Calculated properties

Tl$_6$TeO$_6$ (#148) was studied in r²SCAN, where its absolute value of eQV_zz/h at the oxygen nucleus equals 6.02 MHz and its highest ν$_{NQR}$(O) equals 1.80 MHz.
Sr$_3$In$_4$Sn$_4$ intermetallic (#71) was studied in r²SCAN, where its wavelength of the dip in R(λ) equals 520 nm and its dip reflectivity R$_{dip}$ equals 57 %.
MoSe6ICl6 (P-1) was studied in r2SCAN+U+rVV10 shifted to the HSE06 gap, where its computed onset energy in excess of the band gap E$_g$ equals 0.02 eV, its direct absorption onset at α = 10 μm⁻¹ equals 1.21 eV, its coefficient of direct absorption for 589 nm light equals 7.6 per μm and its ideal solar cell efficiency η (thickness L = 0.5 μm, direct absorption) equals 28.9 %.
Within r2SCAN+rVV10, GeSe (#166) is found to have an interband ε$_2$ at 0.5 eV of 0.70, an interband ε$_2$ at 0.75 eV of 1.5, an interband ε$_2$ at 1 eV of 3.4, an interband ε$_2$ at 1.25 eV of 8.9, an interband ε$_2$ at 1.5 eV of 10 and an interband ε$_2$ at 2 eV of 12.
Co2PaO4 (Imma) was studied in r2SCAN+U, where its electron m* (∥ a) equals 3.5 m0, its electron effective mass along c equals 3.7 m0 and its m$_e$* along b equals 5.5 m0.
the titanium aluminum oxide Ti$_3$AlO (#221) was studied in r²SCAN, where its CIELAB lightness L* equals 80, its CIE a* equals -5, its b* equals 2 and its colour coordinate C* (CIELAB) equals 5.
Within r²SCAN, the samarium manganese silicide SmMnSi (#129) (remark: metallic, and in good metals electrons carry most of the heat) is found to have a Pugh's ratio B/G of 1.36, a P-wave velocity V$_P$ of 5.02 km s⁻¹, a transverse sound velocity of 3.06 km s⁻¹, an average acoustic velocity of 3.38 km s⁻¹, a θ$_D$ of 369 K and a κ$_{ph}$,min of 0.83 W m⁻¹ K⁻¹.
Within r2SCAN+rVV10 shifted to the HSE06 gap, C18H22CuN4O6 (P-1) is found to have a 589 nm refractive index along an indicatrix axis inclined at 28° to a of 1.54, a n (λ = 589 nm, E at 24° to c) of 1.76 and a refractive index at 589 nm in a direction 39° from the b axis of 1.84.
the thallium tantalum oxide Tl$_2$Ta$_2$O$_7$ (#227) was studied in r²SCAN, where its V/N equals 14 A^3/atom.
Within r²SCAN, the lead bismuth fluoride PbBiF$_5$ (#1) is found to have a zz component of the Pb electric-field-gradient tensor in its principal axis system of 6.37 ×10²¹ V/m², a (V$_{xx}$ − V$_{yy}$)/V$_{zz}$ at the Pb site of 0.59, a zz component of the Bi electric-field-gradient tensor in its principal axis system of -28.3 ×10²¹ V/m², a (V$_{xx}$ − V$_{yy}$)/V$_{zz}$ at the Bi site of 0.77, an absolute value of eQV_zz/h at the bismuth nucleus of 288 MHz and a highest ν$_{NQR}$(Bi) of 45.6 MHz.
Within r2SCAN+rVV10, C$_2$H$_8$AsNO$_3$ (#4) is found to have an effective electron mass at 12° to the a direction of 1.6 m0, an electron effective mass at 12° from c* of 2.6 m0 and a m$_e$* along b of 6.1 m0.
the cesium rubidium bismuth chloride CsRb$_2$BiCl$_6$ (#14) was studied in r2SCAN+rVV10, where its E$_{form}$ equals -1.9 eV per atom.
YTiRu$_2$ intermetallic (#123) was studied in r²SCAN, where its interband ε$_2$ at 3 eV equals 24 and its interband ε$_2$ at 5 eV equals 9.4.
Fr2RaNb2O7 (C2/m) was studied in r²SCAN, where its Pugh's ratio B/G equals 1.68, its P-wave velocity V$_P$ equals 3.05 km s⁻¹, its transverse sound velocity equals 1.76 km s⁻¹, its average acoustic velocity equals 1.95 km s⁻¹, its θ$_D$ equals 223 K and its κ$_{ph}$,min equals 0.54 W m⁻¹ K⁻¹.
the magnesium platinum gallium oxide Mg$_2$PtGaO$_6$ (#146) was studied in r²SCAN, where its E$_{form}$ equals -1.8 eV per atom.
RbK2TcO4 (I-42m, #121) was studied in HSE, where its computed band gap E$_g$ equals 2.1 eV.
Within r²SCAN, ZrNiRhPt intermetallic (#47) is found to have a computed band gap E$_g$ of 0.0 eV.
Within r2SCAN+rVV10, the iron tantalum selenide FeTaSe$_4$ (#10) is found to have a maximum spin moment within an atomic sphere of 3.56 μB.
Sc$_5$ZnAl$_4$ intermetallic (#123) was studied in r²SCAN, where its plasma frequency equals 3.15 eV, its rms electron group velocity at E$_F$ equals 4.09 ×10⁵ m/s, its ρ$_{0λ}$ product equals 21.7 ×10⁻¹⁶ Ω m², its smallest principal plasma frequency equals 2.08 eV, its largest principal plasma frequency equals 3.56 eV and its electrical resistivity times electron mean free path (ρ·λ) for transport along the best axis equals 16.9 ×10⁻¹⁶ Ω m².
Within HSE, Sb$_2$OSe$_2$ (#12) is found to have a computed band gap E$_g$ of 1.4 eV.
La$_2$O$_2$(CO$_3$) (#40) was studied in r²SCAN, where its O 2p orbital occupancy per atom equals 4.7 and its O 2p-band center vs. VBM (occupied states) equals -2.15 eV.
Cs3Ga3V4O16 (P-1) was studied in r²SCAN, where its E_above_hull equals 0.0 meV/atom, its atomisation energy per atom equals 5.30 eV per atom and its mass per unit volume equals 4.18 g/cc.
MgHf$_3$In$_4$ intermetallic (#53) was studied in r²SCAN, where its D(E$_F$) equals 0.49 per eV per atom.
Within r²SCAN, the sodium lead gallium oxide NaPb$_2$GaO$_6$ (#146) is found to have a m$_h$ (∥ ab) of 5.6 m0 and a hole effective mass along [001] of 5.7 m0.